Computed values

According to PBEsol on HSE06 geometries, Mg on Si's site next to Sc on Si's site in 4H-SiC (P63mc) (4H polytype, charge +1, spin 2, on the hexagonal site of Si and the quasi-cubic site of Si, about Cs symmetry, nucleus: C with 4 Si at 1.87 to 1.90 Å, 2.8 Å from the atom with the most spin, mean of 2 alike) (remark: the ground state is unsure; not a gapped ground state in this method) has an isotropic ¹³C hyperfine coupling constant of 2.77 MHz, a ¹³C anisotropic hyperfine parameter b (A∥ = a + 2b) of 1.71 MHz and a ∫(ρ↑ − ρ↓) dV over the atom's Voronoi cell of 0.070 electrons.
According to HSE06//r2SCAN+rVV10, the removal of one surface atom as SiCl2(g) on initially bare Si(111), with adatoms and rest atoms (2×2), after adsorbing 5.2 Cl per nm² (1.53 nm² cell) (remark: not checked against measurements; a rebuilt layer, which a real surface needn't reach; an upper bound) has an E_rem, lowest value among the sites found, any ligands sourced from the surface of 3.31 eV.